DFT results

α-cristobalite SiO2(101) surface with 4.9 single silanol groups per nm², C atom (in C6H16MoN3; bonded to N and 3 C) of the adsorbed product of the step O-Mo(NtBu)2(NMe2)* → O-Mo(NtBu)(NMe2)(NH)* + Me2C=CH2 (earlier: Mo(NtBu)2(NMe2)2 binds at O-H and loses NMe2 as HNMe2), coverage 0.61 per nm² / r²SCAN ΔSCF on r²SCAN+rVV10 geometries (remark: not checked against measurements; the product may have lower forms) / core-level C 1s binding-energy shift (relative to C bonded to N and 3 C in gaseous Mo(NtBu)2(NMe2)2): 0.63 eV / initial-state part of the C 1s shift (relative to C bonded to N and 3 C in gaseous Mo(NtBu)2(NMe2)2): 1.01 eV / final-state (screening) part of the C 1s shift (relative to C bonded to N and 3 C in gaseous Mo(NtBu)2(NMe2)2): -0.38 eV